RuAl (Pm-3m, no. 221), step along [011] on the Al-terminated (100) surface, unreconstructed, monatomic height by r²SCAN+rVV10 on rescaled PBEsol geometries (remark: this method missed its lab check) → isolated-step energy per unit length (extrapolated from terrace widths of 4.2 to 12.6 Å) 345.0 meV/Å